ωB97X-D3(BJ) gives the WOCl4 + Ga(CH3)3 → WO(CH3)Cl3 + Ga(CH3)2Cl ligand-exchange transition state in the gas phase (singlet path, step 2 of 2) a Ga-Cl internuclear distance for the bond formed in going from reactants to products of 2.24 Å and a Mayer bond order of the Ga–Cl bond formed in the reaction of 0.73. ωB97X-D3(BJ) gives the transition state of the gas-phase ligand exchange Ta(CH3)3Cl2 + Ga(CH3)3 → Ta(CH3)4Cl + Ga(CH3)2Cl (singlet path, step 1 of 2) a Ga-Cl internuclear distance for the bond formed in going from reactants to products of 2.65 Å and a Mayer bond order of the Ga–Cl bond formed in the reaction of 0.20.